Simulation summary

According to transition-state theory on r²SCAN+rVV10, the reaction C4H11OSi* → CH3* + C3H8OSi* at a full inhibitor layer of methoxytrimethylsilane (bound by SiMe3(OMe) → SiC4H11O* + ½ H2; 2.7 per nm²) on clean W(110) surface (in-plane cell area 1.48 nm²) (remark: this method missed its lab check on layers' densities and losses; a product that is written as adsorbed lies loose; other bonds change too; some of the layer's molecules broke further as it was packed; the product can fall back, so it assumes a further step that takes 1 s; the products may lie far above their lowest places) has a log10 of the site-normalised net rate (s⁻¹) at 150 °C, parallel reactions not considered of -2.9, a log10 of the site-normalised net rate (s⁻¹) at 250 °C, parallel reactions not considered of -2.3, a log10 of the site-normalised net rate (s⁻¹) at 350 °C, parallel reactions not considered of -1.9 and a log10 of the site-normalised net rate (s⁻¹) at 450 °C, parallel reactions not considered of -1.7. At the transition-state theory on r²SCAN+rVV10 level, the reaction Ru(EtCp)2 → Ru(EtCp)* + EtCp* (Ru(EtCp)2 = bis(ethylcyclopentadienyl)ruthenium) on bare amorphous Al₂O₃ substrate (in-plane cell area 1.11 nm², pressure of the gas 10 Pa) (remark: this method missed its lab check on sticking probabilities; includes a rearrangement of the surface; one patch of a glass that a learned potential made; the product can fall back, so it assumes a further step that takes 1 s; the saddle covers only part of the step) shows a log10 of the site-normalised net rate (s⁻¹) at 150 °C, parallel reactions not considered of -19.7, a log10 of the site-normalised net rate (s⁻¹) at 250 °C, parallel reactions not considered of -16.0, a log10 of the site-normalised net rate (s⁻¹) at 350 °C, parallel reactions not considered of -15.3 and a log10 of the site-normalised net rate (s⁻¹) at 450 °C, parallel reactions not considered of -15.0. According to transition-state theory on rev-vdW-DF2//r²SCAN+rVV10, the reaction Ru(chd)(CO)3 → Ru(chd)(CO)2* + CO (Ru(chd)(CO)3 = tricarbonyl(1,3-cyclohexadiene)ruthenium) on amorphous Si₃N₄ surface with 4.3 NH₂ nm⁻² and 4.3 NH nm⁻² (in-plane cell area 1.16 nm², pressure of the gas 10 Pa) (remark: this method missed its lab check on sticking probabilities; its edge-sharing tetrahedra may be unusually reactive; one patch of a glass that a learned potential made; the slab has a lower form) has a log10 of the site-normalised net rate (s⁻¹) at 150 °C, parallel reactions not considered of -12.0, a log10 of the site-normalised net rate (s⁻¹) at 250 °C, parallel reactions not considered of -9.8, a log10 of the site-normalised net rate (s⁻¹) at 350 °C, parallel reactions not considered of -8.4 and a log10 of the site-normalised net rate (s⁻¹) at 450 °C, parallel reactions not considered of -7.3. At the transition-state theory on HSE06-D3(BJ)//r²SCAN+rVV10 level, the reaction C5H9O2* + H2 → tBuCOOH + H* at a full inhibitor layer of pivalic acid (bound by tBuCOOH + OH* → C5H9O2* + H2O; 2.8 per nm²) on amorphous SiO2 with 4.1 OH per nm² (1.45 nm² cell, gas at 10 Pa) (remark: r2SCAN+rVV10 missed its lab check on layers' densities and losses; one patch of a glass that a learned potential made; the loss may only thin the layer; the slab has a lower form) shows a log10 of the site-normalised net rate (s⁻¹) at 150 °C, parallel reactions not considered of -19.6, a log10 of the site-normalised net rate (s⁻¹) at 250 °C, parallel reactions not considered of -15.4, a log10 of the site-normalised net rate (s⁻¹) at 350 °C, parallel reactions not considered of -12.6 and a log10 of the site-normalised net rate (s⁻¹) at 450 °C, parallel reactions not considered of -10.5. According to transition-state theory on rev-vdW-DF2//r²SCAN+rVV10, the reaction Ru(EtCp)(dmpd) → Ru(EtCp)* + dmpd* (Ru(EtCp)(dmpd) = (2,4-dimethylpentadienyl)(ethylcyclopentadienyl)ruthenium) at a full inhibitor layer of pyridine (bound by pyridine → C5H4N* + ½ H2; 4.5 per nm²), less one molecule per cell, on clean TiN (100) facet (in-plane cell area 1.78 nm², pressure of the gas 10 Pa) (remark: not checked against measurements; a structure isn't fully relaxed; from a constrained structure, not a true saddle; its electronic state is in doubt; the final products' energy is unknown; with estimated vibrations) has a log10 of the site-normalised net rate (s⁻¹) at 150 °C, parallel reactions not considered of -82.1, a log10 of the site-normalised net rate (s⁻¹) at 250 °C, parallel reactions not considered of -66.7 and a log10 of the site-normalised net rate (s⁻¹) at 350 °C, parallel reactions not considered of -56.2. According to transition-state theory on HSE06-D3(BJ)//r²SCAN+rVV10, the reaction O-H* + Ru(chd)(CO)3 → O-Ru(CO)3(chd·H)* (Ru(chd)(CO)3 = tricarbonyl(1,3-cyclohexadiene)ruthenium) on OH-terminated amorphous HfO₂ (6.7 OH nm⁻²) (in-plane cell area 1.19 nm², pressure of the gas 10 Pa) (remark: r2SCAN+rVV10 missed its lab check on sticking probabilities; a lower path may exist; includes a surface proton's move; one patch of a glass that a learned potential made; the product can fall back, so it assumes a further step that takes 1 s; with estimated vibrations) has a log10 of the site-normalised net rate (s⁻¹) at 150 °C, parallel reactions not considered of -22.1, a log10 of the site-normalised net rate (s⁻¹) at 250 °C, parallel reactions not considered of -20.4, a log10 of the site-normalised net rate (s⁻¹) at 350 °C, parallel reactions not considered of -19.4 and a log10 of the site-normalised net rate (s⁻¹) at 450 °C, parallel reactions not considered of -18.7. According to transition-state theory on HSE06-D3(BJ)//r²SCAN+rVV10, the reaction [C2H5O]* + Ru(EtCp)2 → EtCp* + [C2H5O]Ru(EtCp) (Ru(EtCp)2 = bis(ethylcyclopentadienyl)ruthenium) at a full inhibitor layer of ethanol (bound by EtOH + OH* → C2H5O* + H2O; 4.1 per nm²), less one molecule per cell, on OH-terminated amorphous TiO₂ (4.1 OH nm⁻²) (in-plane cell area 1.46 nm², pressure of the gas 10 Pa) (remark: not checked against measurements; from a constrained structure, not a true saddle; one patch of a glass that a learned potential made; the constraint may raise the top; the products lie above the transition state; the separated products may be too high; with estimated vibrations) has a log10 of the site-normalised net rate (s⁻¹) at 150 °C, parallel reactions not considered of -26.8, a log10 of the site-normalised net rate (s⁻¹) at 250 °C, parallel reactions not considered of -21.3 and a log10 of the site-normalised net rate (s⁻¹) at 350 °C, parallel reactions not considered of -17.9. At the transition-state theory on r²SCAN+rVV10 level, the reaction [C6H5N]H* + Hf(NO3)4 → [C6H5N]Hf(NO3)3* + HNO3 at a full inhibitor layer of aniline (bound by aniline → C6H6N* + ½ H2; 5.4 per nm²) on bare Cu(111) (1.48 nm² cell, gas at 10 Pa) (remark: not checked against measurements; a lower path may exist; from a constrained structure, not a true saddle; the final products' energy is unknown; with estimated vibrations) shows a log10 of the site-normalised net rate (s⁻¹) at 150 °C, parallel reactions not considered of -87.1, a log10 of the site-normalised net rate (s⁻¹) at 250 °C, parallel reactions not considered of -70.7 and a log10 of the site-normalised net rate (s⁻¹) at 350 °C, parallel reactions not considered of -59.4.